Ba₂CaBiO₆ (space group Fm-3m, No. 225) by DFT-r2SCAN => EFG V_zz (Ba) 0.00 ×10²¹ V/m², EFG V_zz (Ca) 0.00 ×10²¹ V/m², EFG V_zz (Bi) 0.00 ×10²¹ V/m², EFG V_zz (O) 5.23 ×10²¹ V/m², asymmetry parameter of the electric field gradient at O 0.00, O NQCC (absolute value) 3.24 MHz
NiF3 (space group C2/m) by r2SCAN+U+rVV10 => effective electron mass m*_e (∥ [101]) 2.3 m_0, electron effective mass along the b axis 5.1 m_0
Sr₄FeNbO₈ (space group Cmmm, No. 65) by r2SCAN+U => density of states effective mass for electrons 3.9 m_0, effective density of states for electrons at T = 300 K 1.9e+20 per cm³, energy difference from the first conduction band to the next with the same spin 0.38 eV, m_h* 11 m_0, m_dh* 8.9 m_0, valence-band effective DOS at 300 K 6.7e+20 per cm³
BaAgSeI (space group R-3m, No. 166) by r2SCAN+rVV10 => energy offset between the first and second valence bands 0.00 eV
Ba₇Ca₂Mn₃V₂O₂₀ (space group R-3m, No. 166) by r2SCAN+U shifted to the HSE06 gap => photon energy at which the direct absorption coefficient reaches 1 μm⁻¹ 3.91 eV, theoretical absorption onset energy minus bandgap 0.33 eV, photon energy at which the direct absorption coefficient reaches 10 μm⁻¹ 4.50 eV, α_direct at λ = 589 nm 0.00 per μm, limiting efficiency of a 0.5-micrometre-thick solar cell based on the direct absorption spectrum 0.1 %
YScAgZn (space group F-43m, No. 216) by DFT-r2SCAN => imaginary part of the dielectric constant due to interband transitions at 3 eV 9.3, imaginary part of the dielectric constant due to interband transitions at 5 eV 5.5
VMnRuGa (space group F-43m) by DFT-r2SCAN => V 3d orbital occupancy per atom 3.8, mean energy of the filled vanadium 3d states measured from the Fermi level -2.39 eV, Mn 3d orbital occupancy per atom 5.7, mean energy of the filled manganese 3d states measured from the Fermi level -2.84 eV, Ru 4d orbital occupancy per atom 7.4, mean energy of the filled ruthenium 4d states measured from the Fermi level -3.14 eV
Ba₃Al₂Sb₄ (space group Pnma, No. 62) by r2SCAN+rVV10 => average partial charge on barium by Bader partitioning 1.31 e, average partial charge on aluminum by Bader partitioning 1.67 e, average partial charge on antimony by Bader partitioning -1.82 e
TiPdZn (space group P-3m1, No. 164) by DFT-r2SCAN => bare intraband plasma frequency ħω_p 2.78 eV, lowest principal unscreened plasma frequency 2.70 eV, lowest plasmon energy ħω_pl 13.51 eV, plasmonic quality factor −ε_1/ε_2 at 633 nm 0.16, absorptance averaged over the solar spectrum in the opaque limit 41 %, luminous transmittance T_lum for a 10 nm thin film 26 %
CrZrSbO₆ (space group P4₂nm, No. 102) by r2SCAN+U => Cr 3d orbital occupancy per atom 4.0, occupied Cr 3d band center relative to the valence band maximum -2.01 eV, Zr 4d orbital occupancy per atom 1.7, occupied Zr 4d band center relative to the valence band maximum -3.89 eV, Sb 5s orbital occupancy per atom 0.7, occupied Sb 5s band center relative to the valence band maximum -8.55 eV
Ca₂Ir₂Ga (space group C2/c, No. 15) by DFT-r2SCAN => mean interband ε″ (800–2500 nm) 23
Y2PdCuGa4 (space group Amm2) by DFT-r2SCAN => reflectance dip wavelength 390 nm, reflectance R(λ_dip) 47 %
CrAu₂ (space group C2/m, No. 12) by DFT-r2SCAN => shear modulus G 39.5 GPa, modulus of elasticity in tension 108 GPa, Poisson's ratio 0.36, density 14.7 g/cm³, K 131 GPa, universal anisotropy index (5G_V/G_R + K_V/K_R − 6) 2.7
W₃CrB₄ (space group Imm2, No. 44) by DFT-r2SCAN => size of the spin moment per chromium atom with spin-orbit interaction included 1.66 μB
quadruple perovskite DyCu₃Mn₄O₁₂ by r2SCAN+U => reflectivity for light of wavelength 450 nm 28 %, reflectivity for light of wavelength 550 nm 22 %, reflectivity for light of wavelength 633 nm 24 %, reflectivity for light of wavelength 650 nm 25 %
Ba2RuO5 (space group I4mm) by r2SCAN shifted to the HSE06 gap => real part of the refractive index at 589 nm with the electric field perpendicular to c 2.30, refractive index at 589 nm for light polarized along c 2.25
Li₂B₂O₄(OH)₄ (space group P2₁/c, No. 14) by r2SCAN+rVV10 shifted to the HSE06 gap => photon energy at which the direct absorption coefficient reaches 1 μm⁻¹ 6.19 eV, theoretical absorption onset energy minus bandgap 0.09 eV, photon energy at which the direct absorption coefficient reaches 10 μm⁻¹ 7.99 eV, α_direct at λ = 589 nm 0.00 per μm, limiting efficiency of a 0.5-micrometre-thick solar cell based on the direct absorption spectrum 0.0 %
Cu₂AgAu₂Zn₂ (space group C2/m, No. 12) by DFT-r2SCAN => Zn 3d orbital occupancy per atom 10, mean energy of the filled zinc 3d states measured from the Fermi level -7.72 eV
CuSnSbTe₃ (space group P2₁/m, No. 11), 119Sn nuclear gamma resonance (NGR) spectrum by r2SCAN+rVV10 => δ_IS (Sn, rel. to CaSnO₃ or SnO₂) 3.33 mm/s, quadrupolar splitting for Sn 0.21 mm/s, EFG V_zz (Sn) -2.25 ×10²¹ V/m², asymmetry parameter of the electric field gradient at Sn 0.86
2H-carborundum by DFT-r2SCAN => density of states effective mass for electrons 0.58 m_0, effective density of states for electrons at T = 300 K 1.1e+19 per cm³, m_h* 1.2 m_0, m_dh* 2.0 m_0, valence-band effective DOS at 300 K 7e+19 per cm³, energy offset between the first and second valence bands 0.00 eV [measured: SiC (4H, P63mc): hole mass 1 m_e (density-of-states)]
NiHfTe₂ (space group Cmce, No. 64) by r2SCAN+rVV10 => density of states at the Fermi level with spin-orbit coupling 0.15 per eV per atom
Ta4CoNi (space group I422) by DFT-r2SCAN => ε′(633 nm) -1.7, imaginary part of the dielectric function at 633 nm 27
PuSb₄O₁₂ (space group Im-3, No. 204) by r2SCAN+U => mean Bader atomic volume of plutonium 14.3 Å^3, mean Bader atomic volume of antimony 9.0 Å^3, mean Bader atomic volume of oxygen 14.1 Å^3
LaMg₃Ag₂ (space group P6/mmm, No. 191) by DFT-r2SCAN => bare plasma frequency ω_pl 4.65 eV, root-mean-square Fermi velocity 5.37 ×10⁵ m/s, interconnect figure of merit ρλ 13.1 ×10⁻¹⁶ Ω m², ω_p,min 3.94 eV, maximum plasma frequency 5.81 eV, best-axis ρλ 9.05 ×10⁻¹⁶ Ω m²